Calculated properties

the hcp Ru(0001) / 7 atomic planes of Ta-terminated rock-salt TaN(111) / fcc Cu(111) junction, listed from the bottom up, matched at 12:9:13 surface cells, strained by up to 1.4%, each crystal's close-packed rows turned from the last one's by 30° then 14°; r2SCAN (remark: an idealized interface; a lower structure may exist); lower-interface interlayer spacing, Ru–TaN 2.23 Å; minimum Ru–N separation across the lower Ru/TaN interface 3.67 Å; minimum Ru–Ta separation across the lower Ru/TaN interface 2.45 Å